Computed values

Compound & Space group & Theory & ΔE$_{f}$ [eV per atom] \\
\hline
W$_{2}$VNi$_{3}$O$_{12}$ & No. 13 & r²SCAN & -1.9 \\
Mn$_{5}$Pb$_{2}$O$_{12}$ & No. 12 & r²SCAN+U+rVV10 & -1.8 \\